Formula & Space group & Theory & Bulk modulus [GPa] \\
\hline
Y2(CN2)3 & R-3c & r²SCAN & 80 \\
YSc$_5$Al$_4$ & No. 123 & r²SCAN & 69 \\